Computed values

With dielectric-dependent PBE0, we obtain for amorphous Sc0.9Ti0.1O1.55 on top of 4H-SiC (remark: a learned potential made the glass) a calculated insulator gap of 5.872 eV.
With dielectric-dependent PBE0, we obtain for amorphous Si0.6Zr0.4O1.22N0.52 on top of 4H-SiC (remark: a learned potential made the glass) a calculated insulator gap of 5.307 eV.
Calculations on amorphous Er2Hf2O7 on GaN with dielectric-dependent PBE0 (remark: a learned potential made the glass; 4f levels left out) yield a calculated insulator gap of 6.045 eV.
Calculations on amorphous Al2Be2O5 on top of single-layer MoS2 with dielectric-dependent PBE0 (remark: a learned potential made the glass; this method failed its lab check) yield a calculated insulator gap of 7.668 eV.
Calculations on amorphous Ti0.6Pr0.4O1.8 on top of GaN with dielectric-dependent PBE0 (remark: a learned potential made the glass; 4f levels left out) yield a calculated insulator gap of 5.141 eV.
With dielectric-dependent PBE0, we obtain for amorphous Al0.6B0.4O1.5 on SiGe (remark: a learned potential made the glass; this method failed its lab check) a calculated insulator gap of 8.324 eV.
Calculations on amorphous Y2O3 on InGaAs2 with dielectric-dependent PBE0 (remark: a learned potential made the glass; this method failed its lab check) yield a calculated insulator gap of 5.464 eV.
With dielectric-dependent PBE0, we obtain for amorphous Nd0.8B0.2O1.29N0.14 on top of Ge (remark: a learned potential made the glass; this method failed its lab check; 4f levels left out) a calculated insulator gap of 4.667 eV.
With dielectric-dependent PBE0, we obtain for amorphous Ti0.7La0.3O1.85 on top of GaN (remark: a learned potential made the glass) a calculated insulator gap of 4.973 eV.
Calculations on amorphous Zn0.7Sc0.3O1.15 on top of 4H-SiC with dielectric-dependent PBE0 (remark: a learned potential made the glass) yield a calculated insulator gap of 3.997 eV.
Calculations on amorphous Si0.8Y0.2O1.38N0.35 on GaN with dielectric-dependent PBE0 (remark: a learned potential made the glass) yield a calculated insulator gap of 6.768 eV.
With dielectric-dependent PBE0, we obtain for amorphous La2Sn2O7 on top of 4H-SiC (remark: a learned potential made the glass) a calculated insulator gap of 4.462 eV.
Calculations on amorphous Y0.7Nd0.3O1.5 on monolayer WSe2 with dielectric-dependent PBE0 (remark: a learned potential made the glass; this method failed its lab check; 4f levels left out) yield a calculated insulator gap of 5.317 eV.
Calculations on amorphous Hf0.9Nd0.1O1.95 on top of GaN with dielectric-dependent PBE0 (remark: a learned potential made the glass; 4f levels left out) yield a calculated insulator gap of 6.124 eV.
Calculations on amorphous Sc0.9Hf0.1O1.55 on GaN with dielectric-dependent PBE0 (remark: a learned potential made the glass) yield a calculated insulator gap of 5.848 eV.
With dielectric-dependent PBE0, we obtain for amorphous Si0.6Al0.4O1.8 on top of GaN (remark: a learned potential made the glass) a calculated insulator gap of 8.708 eV.
With dielectric-dependent PBE0, we obtain for amorphous Si0.8Al0.2O1.9 on Si (remark: a learned potential made the glass; this method failed its lab check) a calculated insulator gap of 8.976 eV.
Calculations on amorphous Hf0.9Y0.1O1.95 on monolayer WS2 with dielectric-dependent PBE0 (remark: a learned potential made the glass; this method failed its lab check) yield a calculated insulator gap of 6.169 eV.
With dielectric-dependent PBE0, we obtain for amorphous La0.5Sc0.5O0.91N0.39 on top of GaN (remark: a learned potential made the glass) a calculated insulator gap of 3.601 eV.
With dielectric-dependent PBE0, we obtain for amorphous Y0.8Si0.2O1.16N0.29 on top of 4H-SiC (remark: a learned potential made the glass) a calculated insulator gap of 4.566 eV.
With dielectric-dependent PBE0, we obtain for amorphous Lu0.7Si0.3O1.65 on top of GaN (remark: a learned potential made the glass) a calculated insulator gap of 6.590 eV.
With dielectric-dependent PBE0, we obtain for amorphous Al0.9Ge0.1O1.55 on top of GaN (remark: a learned potential made the glass) a calculated insulator gap of 7.009 eV.
With dielectric-dependent PBE0, we obtain for amorphous Al0.7Y0.3O1.5 on top of SiGe (remark: a learned potential made the glass; this method failed its lab check) a calculated insulator gap of 6.580 eV.
Calculations on amorphous Hf0.9Lu0.1O1.95 on top of single-layer MoTe2 with dielectric-dependent PBE0 (remark: a learned potential made the glass; this method failed its lab check) yield a calculated insulator gap of 6.189 eV.
Calculations on amorphous Nb0.8Y0.2O2.3 on top of Ga2AsSb with dielectric-dependent PBE0 (remark: a learned potential made the glass; this method failed its lab check) yield a calculated insulator gap of 5.303 eV.
Calculations on amorphous La0.8Dy0.2O1.5 on 4H-SiC with dielectric-dependent PBE0 (remark: a learned potential made the glass; 4f levels left out) yield a calculated insulator gap of 4.989 eV.
Calculations on amorphous Si0.6Y0.4O1.54N0.17 on top of 4H-SiC with dielectric-dependent PBE0 (remark: a learned potential made the glass) yield a calculated insulator gap of 6.842 eV.
With dielectric-dependent PBE0, we obtain for amorphous Ba0.7Ti0.3O1.3 on top of 4H-SiC (remark: a learned potential made the glass) a calculated insulator gap of 5.177 eV.
With dielectric-dependent PBE0, we obtain for amorphous CaO on top of Si (remark: a learned potential made the glass; this method failed its lab check) a calculated insulator gap of 4.768 eV.
Calculations on amorphous Mg0.6La0.4O1.2 on top of single-layer MoSe2 with dielectric-dependent PBE0 (remark: a learned potential made the glass; this method failed its lab check) yield a calculated insulator gap of 5.393 eV.
With dielectric-dependent PBE0, we obtain for amorphous Al0.6Ge0.4O1.7 on top of Si (remark: a learned potential made the glass; this method failed its lab check) a calculated insulator gap of 6.772 eV.
With dielectric-dependent PBE0, we obtain for amorphous Nb0.9B0.1O2.4 on 4H-SiC (remark: a learned potential made the glass) a calculated insulator gap of 5.330 eV.